DFT results

Ge(111) with a monolayer of H (one on each outermost Ge atom), etch step (*Ge)GeH(OH)2 + HF(g) → *GeH + GeHF(OH)2(g) (HF breaking the last Ge-Ge back bond), computational cell spanning 1.25 nm² in the surface plane | HSE06-D3(BJ)//r²SCAN+rVV10 with a ωB97M-V cluster correction (remark: not checked against measurements) | reactant adsorption energy (negative if bound): -0.46 eV | reaction energy ΔEr (free reactants → free products): -0.04 eV | reaction energy ΔEr (free reactants to adsorbed products, desorption excluded): -0.30 eV | E_des of the gaseous product: 0.26 eV
OH-terminated α-cristobalite SiO2(101), 4.9 single SiOH/nm², reaction O-Ni(acac)* + HCOOH → O-Ni(O2CH)* + Hacac (co-reactant's ligand exchange; following O-H* + Ni(acac)2 → O-Ni(acac)* + Hacac; the grafted Ni is bonded to one O and one OH of the surface), cell cross-section 1.63 nm² parallel to the surface | RPBE//r²SCAN+rVV10 (remark: not checked against measurements) | adsorption energy before reaction (negative if bound): -0.47 eV | net reaction energy including product desorption, from separated reactants to separated products: 0.42 eV | reaction energy from separated reactants to separated products, best site found: 0.18 eV | E(adsorbed products) − E(separated reactants), before desorption: 0.62 eV | ΔE_des of the gaseous product: -0.20 eV